DFT results

V2Au3 in I4/mmm by r2SCAN-L -> density of electronic states g(E) within roughly 0.2 eV on either side of the Fermi level 1.027 states/eV per atom
cubic TiO in F-43m, no. 216 by DFT-PBEsol -> density of electronic states g(E) within roughly 0.2 eV on either side of the Fermi level 1.169 states/eV per atom, average electron speed at the Fermi level 2.659 10⁵ m/s, spin polarization ratio near the Fermi energy 7.75 %, maximum spin magnetic moment on a single atom 0.084 μ_B, structural energy difference relative to the P-62m form 446.6 meV per atom
monoclinic CuAg9 in C2/m, no. 12, at 4 GPa by DFT-r2SCAN -> longest center-to-vertex distance in the Cu coordination polyhedron 2.882 Å, volume change -3.342 %
LiCa2AgCl6 in R3, +2% biaxial strain in the (0001) plane, other dimensions held by DFT-r2SCAN (remark: doubtful) -> orientationally averaged effective hole mass (harmonic average) 4.017 m0